1. Ga3AlO6 in Cm: GLLB-SC electron effective mass m* 0.33 mₑ